DFT results

r²SCAN+rVV10 gives V,N-codoped t-HfO2 (P42/nmc) with 3.12% V on the cation sublattice and 1.56% N on the anion sublattice (0 GPa, Hf31VO63N quasirandom supercell, single configuration) (remark: this method missed its lab check; the tetragonal cell is distorted, and is tetragonal only on average) a relative energy with respect to the ferroelectric Pca2_1 phase of 59.3 meV per formula unit. DFT-r2SCAN gives interstitial O near the interface of amorphous Al2O3 on amorphous InGa3Zn2O8 (1.2 Å into the amorphous Al2O3 from interface 2, bonded to 1 Ga + 1 O + 1 Zn at charge +2, bonded to 2 Al + 1 Zn at charge -2) (remark: one site in one model; a metastable level in HSE06; the glass itself may hold the carrier; includes a wider rearrangement of the stack; not converged with the cell's size; the same calculation in HSE06 missed its lab check) a Fermi level above the amorphous InGa3Zn2O8 VBM at which charge states -1 and -2 have equal formation energy of 1.07 eV. r²SCAN-D4//ωB97X-D3(BJ) predicts that the gas-phase dissociative ionization e⁻ + ZnMe(OtBu) → Zn(OtBu)⁺ + CH3 + 2 e⁻ (remark: not checked against measurements) has a thermodynamic threshold energy at 0 K of 11.02 eV. r²SCAN+rVV10//rev-vdW-DF2 gives CNC(CH2)NC on Ru(0001) with 3.9 preadsorbed N atoms per nm² (simulation cell of 1.02 nm² in the surface plane) (remark: the same calculation in rev-vdW-DF2 missed its lab check on clean surfaces; the layer rearranges into a higher form than its reference, and a lower one may exist; the search may have missed a lower arrangement of the layer) a formation energy referenced to gas-phase CH4, NH3 and H2 of 7.07 eV and an adsorption energy relative to that on the clean surface (positive = destabilized) of 1.23 eV. rev-vdW-DF2//r²SCAN+rVV10 gives the reaction O-H* + AsH3 → O-AsH2* + H2 on a-Al2O3 with an OH site density of 7.2 sites/nm² (lateral cell area: 1.11 nm²) (remark: not checked against measurements; a product has no bond to the surface, and might desorb; includes a surface proton's move; one patch of a glass that a learned potential made; the slab has a lower form) a reaction energy from the separated reactants to the adsorbed products of 0.32 eV, a ΔE_rxn (separated reactants → separated products) of 0.43 eV, an overall reaction energy, separated reactants to separated products (annealed surface) of 0.07 eV and a by-product desorption energy of 0.12 eV. r²SCAN+rVV10 predicts that the reaction SiHCl3(g) → SiHCl2* + Cl* (dissociative adsorption) at neighbouring atoms of two dimers in one row (bare Si and bare Si) on otherwise H-covered Si(001) with a (2×1) reconstruction (2.36 nm² slab cell) (remark: not checked against measurements) has a binding energy before reaction (negative if bound) of -0.39 eV and a reaction energy relative to the separated reactants of -2.54 eV. PBE0-D3(BJ) predicts that the gas-phase reaction RuBr3 + NH3 → RuBr2(NH2) + HBr (remark: not checked against measurements; a ground state's spin is unsure) has an enthalpy of reaction at 298 K of 60.0 kJ/mol and a molar reaction entropy Δ_rS_m at 298 K and 1 bar of -14 J/(mol K). ωB97M-V//ωB97X-D3(BJ) gives the gas-phase DEA reaction BCl(NH2)2 + e⁻ → B(NH2)2 + Cl⁻ (remark: not checked against measurements) a thermodynamic threshold energy at 0 K of 1.81 eV. ωB97M-V//r²SCAN+rVV10 gives the reaction O-H* + MoO2Cl2 → O-MoO2Cl* + HCl at a full inhibitor layer of (dimethylamino)trimethylsilane (bound by SiMe3(NMe2) + H* → SiC3H9* + C2H7N; 3.0 per nm²) on hydroxylated monoclinic ZrO2(-111) with 4.5 bridging OH nm⁻² (lateral cell area: 1.33 nm²) (remark: not checked against measurements) a ΔE_rxn (separated reactants → separated products) of 0.33 eV. ωB97M-V//r²SCAN+rVV10 gives the reaction BuSH → SBu* + H* (by S-H scission, opening one of the surface's Si-N bonds; BuSH = butanethiol) on amorphous Si2N2O slab bearing NH2 (1.7 nm⁻²), OH (3.4 nm⁻²) and NH (3.4 nm⁻²) (lateral cell area: 1.18 nm²) (remark: r2SCAN+rVV10 missed its lab check on barriers; its edge-sharing tetrahedra may be unusually reactive; one patch of a glass that a learned potential made; the slab has a lower form) an E_a from the adsorbed state of 1.58 eV and a transition-state level, with the zero of energy at the separated reactants of 0.85 eV. DFT-HSE06 gives F on O's site next to a vacancy of La in hexagonal La2O3 [P-3m1] (in its lowest form at each charge) (remark: the supercell may bias an open shell's anisotropy; not checked against measurements) an ε(-2/-3) − E_VBM at ΔV/V = -1.5% (hydrostatic) of 5.257 eV, an ε(-2/-3) − E_VBM at ΔV/V = +1.5% (hydrostatic) of 5.222 eV, a defect level E(-2/-3) − E_v, (001) biaxial strain of -2% of 5.277 eV, a thermodynamic transition level (-2/-3) relative to the valence band maximum, uniaxial stress along [100] giving -1% strain, energetically preferred orientation of 5.225 eV and a thermodynamic transition level (-2/-3) relative to the valence band maximum, uniaxial stress along [100] giving +1% strain, energetically preferred orientation of 5.221 eV. B3LYP-D4/C-PCM gives the fourth intermediate in the aqueous cleavage of the Si-N bond of Si(NH2)2F-NHSiH3 (a cluster model of silicon nitride) by water (6 further explicit waters, in pure water, associative path; at this point: adduct) a r(Si–N_leaving) of 1.973 Å, a new Si–O bond length of 1.638 Å and an angle between the newly formed bond and the leaving-group bond of 89 deg.